First-principles data

Cd2Al2Se3Te2 (space group P-3m1) was studied in PBEsol+D3(BJ), where its computed electronic band gap equals 0.89 eV. Within evGW@r2SCAN, trigonal ZnCd5SSe5 (space group No. 156) ((0001) in-plane biaxial strain of -2%) is found to have a computed electronic band gap of 1.69 eV. CuZn2P2O8 (space group P-1) (-2.4% biaxial strain in the (100) plane) was studied in HSE06 hybrid DFT, where its computed electronic band gap equals 3.79 eV. Within LAK, Cd6TiO8 (space group Fm-3m) (at 2 GPa) is found to have a computed electronic band gap of 1.09 eV. rhombohedral Ga (space group No. 166) ((0001) in-plane biaxial strain of -1.5%) was studied in HSE06 hybrid DFT, where its computed electronic band gap equals 0.00 eV. Experimentally, unstrained Ga (Cmce) has a band gap of 0 eV (a metal, no gap). Within r2SCAN-L, cubic IrSr3O6 (space group No. 225) (same cell size and shape as Ba3IrO6) is found to have a computed electronic band gap of 0.22 eV. Within HSE06 hybrid DFT, Al2In2NPAs2 (space group Aem2) is found to have a computed electronic band gap of 0.57 eV. HfTaSeTe3 (space group Pm) (+2% biaxial strain in the (001) plane, other dimensions held) was studied in HSE06 hybrid DFT, where its computed electronic band gap equals 0.00 eV. orthorhombic ZnBa2O3 (space group No. 71) (+2% strain applied along the [100] axis) was studied in DFT (PBEsol), where its computed electronic band gap equals 0.77 eV. rhombohedral IrCo3Ag4Te8 (space group No. 166) ((0001) in-plane biaxial strain of -2%) was studied in DFT (PBEsol), where its computed electronic band gap equals 0.00 eV. Within HSE06 hybrid DFT, hexagonal TiB2 (+2.25% [1-100]/[11-20] shear strain) is found to have a computed electronic band gap of 0.00 eV. Experimentally, unstrained TiB2 (P6/mmm) has a band gap of 0 eV (a metal, no gap). trigonal La2NOCl (space group No. 156) was studied in SG4, where its computed electronic band gap equals 2.40 eV. Within HSE06 hybrid DFT, trigonal Ti3Si5C8 (space group No. 156) is found to have a computed electronic band gap of 1.43 eV. Within HSE06 hybrid DFT, monoclinic Sn2Be2P3Sb (space group No. 5) is found to have a computed electronic band gap of 0.98 eV. orthorhombic Mg2OS (space group No. 59) was studied in B1WC, where its computed electronic band gap equals 4.33 eV. monoclinic HgBH5 (space group No. 15) was studied in DFT-LDA, where its computed electronic band gap equals 0.34 eV. orthorhombic Al2Sr3Ge2 (space group No. 71) ((100) in-plane biaxial strain of -0.75%) was studied in DFT (PBEsol), where its computed electronic band gap equals 0.00 eV. Zr2Ti2Fe2As3 (space group P1) was studied in HLE17, where its computed electronic band gap equals 0.00 eV. Within HSE06 hybrid DFT, pyrochlore Ta2Ca2O7 (uniaxially strained by +1% along [110], zero transverse strain) is found to have a computed electronic band gap of 3.75 eV. Within MS-PBEl, CSe2 (space group Pa-3) (at 0.5 GPa) is found to have a computed electronic band gap of 2.47 eV. Within r2SCAN+rVV10, tetragonal TiSr3SiO7 (space group No. 107) is found to have a computed electronic band gap of 2.06 eV. Within HSE06 hybrid DFT, trigonal In4NP2As (space group No. 156) is found to have a computed electronic band gap of 0.00 eV. cubic PbPtSr (space group No. 198) was studied in WC, where its computed electronic band gap equals 0.00 eV. tetragonal Co2Nb2SiGe (space group No. 115) (-1.2% strain applied along the [001] axis) was studied in HSE06 hybrid DFT, where its computed electronic band gap equals 1.62 eV.